First-principles data

r2SCAN meta-GGA predicts that Sc3O (R-3c, no. 167) has a D(E) averaged from about 0.2 eV below to about 0.2 eV above EF of 1.049 states/eV per atom.